Calculated properties

formula  space group  functional  volume [Å³ per atom]
Zn2Hg3Te5  I-4m2, No. 119  PBEsol  32